DFT results

At the B2GP-PLYP-D3(BJ)//ωB97X-D3(BJ) level, gaseous Ru(OH)2 (name: dihydroxoruthenium) (remark: not checked against measurements) shows an ionization energy without geometry relaxation of 9.11 eV, an EA_vert of 1.42 eV, an AEA of 1.58 eV and a vertical detachment energy of the anion of 1.70 eV.

According to LAK on r2SCAN geometries, an O atom (bonded to 1 In, 2 Ga and 1 Zn; 3.59 Å from the defect) at an O vacancy holding one H (charge +1; as H on metal; the missing O was bonded to 2 In, 1 Ga and 1 Zn; nearest metals In at 2.1 Å, In at 2.2 Å, Ga at 2.2 Å, Zn at 2.6 Å and Zn at 3.6 Å) in amorphous In-Ga-Zn-O (In:Ga:Zn = 1:3:2) (remark: such values missed their lab check; a learned potential made the glass) has a nuclear quadrupole coupling constant C_Q of ¹⁷O of 2.43 MHz.

At the DFT-PBEsol level, wurtzite-type AlN ((0001) film at +2% biaxial strain) (remark: the same calculation in r2SCAN+rVV10 missed its lab check) shows a high-frequency relative permittivity ε∞ perpendicular to c of 4.61 and an ε∞ parallel to c of 4.80.

According to PBE0-D3(BJ), the gas-phase reaction SnMe3(NHMe) → SnHMe3 + HN=CH2 has a size of the imaginary frequency along the reaction coordinate at the transition state of 769 cm-1, a dTS(C-H), breaking bond of 1.425 Å, a dTS(Sn-N), breaking bond of 2.467 Å and a forming Sn-H bond length in the transition state of 1.932 Å.

At the DFT-HSE06 level, gadolinium–cerium co-doped tetragonal HfO2 (P42/nmc), on 6.25% and 3.12% of cation sites respectively, with 1.56% of O sites vacant as compensation (stress-free, one quasi-random Hf29Gd2CeO63 cell) (remark: not checked against measurements; the tetragonal cell is distorted, and is tetragonal only on average; the cell is held, and may deform if free) shows an average high-frequency dielectric constant ε∞ of 4.43.

According to r2SCAN+rVV10, the reaction C4H10O3P* + H2 → BuPO3H2 + H* at a full inhibitor layer of butylphosphonic acid (bound by BuPO3H2 + OH* → PC4H10O3* + H2O; 3.3 per nm²) on amorphous HfO2 with 6.7 OH per nm² (1.19 nm² cell) (remark: this method missed its lab check on layers' densities and losses; one patch of a glass that a learned potential made) has an activation energy Ea referenced to the adsorbed state of 1.85 eV, a transition-state energy relative to the separated reactants of 1.83 eV and an overall reaction energy, separated reactants to separated products of 3.77 eV.

According to DFT-HSE06, a substitutional Y impurity in diamond cubic Si in Fd-3m (charge 0, spin 1/2, about C1 symmetry, nucleus: Si with 4 Si at 2.36 to 2.37 Å, 3.07 Å from the atom with the most spin, mean of 2 alike) (remark: sensitive to the k-mesh) has an integrated spin magnetization in the atom's Voronoi volume of 0.026 electrons, a site-projected net spin of s character (PAW sphere) of 0.004 electrons, an integrated p spin density inside the atomic PAW sphere of 0.001 electrons and a d-projected spin magnetization within the atom's PAW sphere of 0.004 electrons.

At the B2GP-PLYP-D3(BJ)//ωB97X-D3(BJ) level, gaseous RuCl3Br (name: bromotrichlororuthenium) (remark: not checked against measurements; a ground state's spin is unsure; spin-contaminated) shows an EA_vert of 2.71 eV.